Task: estimate the RPBE on r2SCAN geometries result for amorphous Pd80Si20 with one Pd atom replaced by Mg (mean over sites) (remark: not checked against measurements; a learned potential made the glass; some hops differ from the host atom's; only 2 sites gave a value; sites were chosen for an easy hop of the host's atom).
Answer: binding energy to a neighbouring Pd vacancy (positive if they attract) 0.07 eV